Computed values

Crystal & Space group & Case & Functional & Remark & Result \\
\hline
a free-standing (110) film of 6 cation layers cut from rutile (P42/mnm) TiO2 & - & 2×1 cell, bare, doped with 1 Be for Ti and 1 O vacancy per 38 Å² cell, dopants in the outermost cation layer & LDA on r2SCAN+rVV10 geometries & not checked against measurements & solution energy (taking up wurtzite BeO and giving off rutile TiO2) 1.274 eV per Be; change on doping in the vacuum-level step (face near the dopants minus far face) 0.09 eV \\
hydroxylated (101) face of α-cristobalite SiO₂ with 4.9 OH nm⁻² present as single silanols & - & band of the rock of CH3 bonded to O (4 modes per cell) at the reacting site after the step O-Hf(OMe)3* → O-HfH(OMe)2* + H2C=O (earlier: Hf(OMe)4 monomer binds at O-H and loses OMe as MeOH), simulation cell of 1.6 nm² & r2SCAN+rVV10 & such values missed their lab check in r2SCAN+rVV10; the product may have lower forms & harmonic wavenumber of the band's lowest mode 1172 cm-1; harmonic wavenumber of the band's highest mode 1183 cm-1 \\
monoclinic ZrO₂(1̄11), initially bare, with O replaced by 2 Br at 6.8 per nm² & - & recoil ejection of ZrBr3 from the surface, one run with ZrBr₃ recoiling as a unit at an initial 2.348 eV along the outward normal, bound to the surface by 3 Zr–Br bonds, its Zr starting 2.12 Å below the uppermost atom, 1.33 nm² supercell at 0 K & r2SCAN molecular dynamics & may be off, as the trajectory didn't conserve energy well & gain in potential energy (at 545.03 fs) 1.24 eV; gain in potential energy (at 701.02 fs) 0.92 eV \\
aqueous complexation reaction [Au(H₂O)₂]⁺ + Br⁻ = [AuBr(H₂O)]⁰ + H₂O & - & - & r2SCAN-D4/SMD//B3LYP-D4 with 12 explicit outer waters & the same calculation in ωB97M-V/SMD missed its lab check; the method's mean absolute error on like measurements is 2.9 log units & log10 of the binding constant at 25 °C 9.2 \\
Ge(100)-(2×1):H,OH with one of each on every dimer and all OH along the same edge of the row & - & C atom (in C6H18N3Zr; bonded to 3 H and N; one of 6 alike) of the adsorbed product of the step O-H* + Zr(NMe2)4 → O-Zr(NMe2)3* + HNMe2, at a coverage of 0.78/nm² & r2SCAN+rVV10 & the product may have lower forms & shortest bond length C-H 1.09 Å; longest bond length C-H 1.10 Å; bond length C-N 1.45 Å; height above the adsorbate-free surface's top heavy atom 3.1 Å \\
hydroxylated h-La₂O₃(0001) with 10.0 OH/nm² & - & reaction O-H* + O-ZrCl3* → (O)2ZrCl2* + HCl (later ligand exchange; following O-H* + ZrCl4 → O-ZrCl3* + HCl; the grafted Zr is bonded to one O and two OH of the surface), surface supercell of 1.20 nm² & rev-vdW-DF2//r2SCAN+rVV10 & r2SCAN+rVV10 missed its lab check on barriers; a lower path may exist; may be largely strain; other bonds change too & activation barrier 1.69 eV; reverse barrier (from an intermediate) 0.80 eV \\
single Pd-for-Ta substitution 3.3 Å under the terminating Si plane of TaSi₂(101̄2) & - & - & rev-vdW-DF2 & this method missed its lab check on pure metals & substitution energy (Pd taken from solid Pd, Ta returned to solid Ta) 1.38 eV; segregation energy (from the like site 4.2 Å deep, negative if this site is favored) -0.44 eV \\
Si2N2O & Cmc21 & B on Si's site next to C on N's site, in its lowest form at each charge & DD-r2SCAN & the pair may not be bound; its two charges lie on unlike sites or axes; not checked against measurements & transition level above valence band (-1/-2) 5.14 eV; pressure coefficient of the transition level's height above the valence band (-1/-2) 22 meV/GPa; pressure coefficient of the transition level's depth below the conduction band (-1/-2) 41 meV/GPa \\
theta-Al₂O₃ & - & Al monovacancy (V_Al), aluminum site having 4 oxygen neighbours, mean distance 1.77 Å, excess of spin-up over spin-down worth 2 μB at charge +1 and 3 μB at charge 0 & DD-r2SCAN & the spin is unsure & transition level above valence band (+1/0) 1.69 eV; transition level below conduction band (+1/0) 6.96 eV \\
H_i in a-InGaZnO₄ (quench rate 3 K/ps) & - & averaged over sites & DD-PBE0 + transition-state theory with r2SCAN prefactors & a learned potential made the glass; not checked against measurements; leaves out hops that are too fast for the theory, which lowers the mean & log10 of the lowest-barrier hop's rate per second (charge +1, the proton moves to another O, at 400 °C) 8.2 \\
amorphous In-Ga oxide (In:Ga = 2:1) & - & O atom (bonded to 3 In and 1 Ga; 3.83 Å from the defect) at an O vacancy holding one H (charge -1; as H on metal; the missing O was bonded to 1 In and 2 Ga; nearest metals In at 1.7 Å, Ga at 1.9 Å, Ga at 2.4 Å, In at 3.2 Å and Ga at 3.4 Å) & r2SCAN meta-GGA & such values missed their lab check; a learned potential made the glass; it may ionize in a larger cell; metals trap two of the electrons, and in HSE06 such forms are almost never as stable as charge +1 & quadrupole coupling C_Q of ¹⁷O -2.93 MHz; field-gradient asymmetry η 0.34 \\
tetragonal Ru₂Al₃ & I4/mmm & He hopping between interstitial positions, rate-limiting transition state for 3D diffusion, He with 2 Ru and 2 Al neighbors & r2SCAN meta-GGA & - & vibrational energy ħω of He in the fixed host (lower of two modes across the path) 50 meV; vibrational energy ħω of He in the fixed host (higher of two modes across the path) 113 meV \\